DFT results

crystal	symmetry	case	method	result
PdGeSe3	C2/m	-	HSE06	median energy of the optical transitions 4.420 eV
rhombohedral Zn2ScSbO6	R3	neutral V_Sb center, periodic cell with 40 atoms	PBEsol+SOC	net spin moment of the cell 4.999 μB; largest spin moment on one atom 0.577 μB; largest orbital moment on one atom, in size 0.009 μB
monoclinic Sr2SiCN4	C2/m	Ga_Si center, sublattice concentration 1/4	PBEsol	net spin moment of the cell 0.998 μB; largest spin moment on one atom 0.246 μB
nevskite (BiSe)	P-3m1	-	BEEF-vdW	computed gap between filled and empty levels 0.000 eV
La2Cu3Ga6	P-62m	-	PBEsol	density of states within about 0.4 eV of the Fermi level 0.521 states/eV per atom
SrCuTiH6	F-43m	neutral Ti-on-Sr antisite, 36-atom cell, from the pure elements	PBEsol	formation energy 1.33 eV
tetragonal Al3AgAs2Te2	P-4m2	I_Te center, sublattice concentration 1/8	PET-MAD-S 1.6 (machine-learned potential)	substitution energy 0.40 eV
Au3Sb2	R-3m	Pb substituting for Sb, 1 in 14	PBEsol	density of states within about 0.4 eV of the Fermi level 0.428 states/eV per atom